DFT results

isolated slab with 6 metal-atom layers built from bulk P21/c ZrO2 in the (-111) orientation, bare, 1 Hf substituting Zr per 44 Å² of cell area, dopants placed mid-slab
functional: one-shot HSE06 on r²SCAN+rVV10 orbitals and geometries
remark: not checked against measurements
solution energy (taking up monoclinic HfO2 and giving off monoclinic ZrO2): 0.004 eV per Hf

a free-standing (101) film of 6 cation layers cut from anatase (I41/amd) TiO2, 2×1 cell, bare, doped with 1 Hf for Ti per 39 Å² cell, dopants in the middle layers
functional: r²SCAN on r²SCAN+rVV10 geometries
remark: not checked against measurements
solution energy (taking up monoclinic HfO2 and giving off rutile TiO2): 0.510 eV per Hf
absolute change in vacuum-level offset upon doping: 0.08 eV